Computed values

GW (G0W0@PBE) predicts that trigonal Sc2InN3 (space group No. 164) (uniaxial [0001] strain of -2%) has a computed bandgap of 2.10 eV.

PW91 gives TaNbS5 (space group Amm2) (at 6 GPa) a computed bandgap of 0.00 eV.

PBEsol predicts that monoclinic ordered Sn0.5Ge0.5Sb2Te4 (space group No. 8) (uniaxial [001] strain of -2%) has a computed bandgap of 0.00 eV.

HSE06@PBE predicts that a nanosheet of BiSbSeTe2 (uniaxially strained by -1.5% along a shortest lattice vector) has a computed bandgap of 1.14 eV.

HSE06@PBE predicts that tetragonal ordered MgSn0.5Si0.5N2 (space group No. 82) (-3% biaxial strain parallel to (001), zero out-of-plane strain) has a computed bandgap of 3.81 eV.

HSE06@PBE gives orthorhombic LiC (space group No. 71) a computed bandgap of 4.57 eV.

PBEsol predicts that Sn4SSe2Te (space group Pmmm) has a computed bandgap of 0.00 eV.

LDA gives trigonal InGa2P3 (space group No. 156) a computed bandgap of 0.55 eV.

PBE+D3(BJ) predicts that orthorhombic VMo3S8 (space group No. 44) has a computed bandgap of 0.00 eV.

WC gives NiAs-type NiBi (+1.6% biaxial strain parallel to (11-20)) a computed bandgap of 0.00 eV. Measurements on unstrained NiBi (B8_1, P63/mmc) find a band gap of 0 eV (a metal, no gap).

revPBE predicts that trigonal AgIn (space group No. 156) (+1.6% strain along the [0001] axis, no transverse cell relaxation) has a computed bandgap of 0.00 eV.

HSE06@PBE gives rock-salt KBr (space group Fm-3m) a computed bandgap of 5.59 eV. Measurements on KBr (Fm-3m) find a band gap of 7.3 eV (300 K).

PBEsol predicts that monoclinic Na6ZnGa2 (space group No. 12) has a computed bandgap of 0.00 eV.

LDA gives orthorhombic BaPbZr2O6 (space group No. 25) a computed bandgap of 3.31 eV.

PBE0@PBE gives monoclinic LaTa3O9 (space group No. 12) (+2% strain along the [010] axis, no transverse cell relaxation) a computed bandgap of 4.78 eV. As measured, unstrained LaTa3O9 (perovskite) has a band gap of 3.87 eV.

PBE predicts that monoclinic MoFeB8 (space group No. 12) (uniaxial [010] strain of -2.25%) has a computed bandgap of 0.00 eV.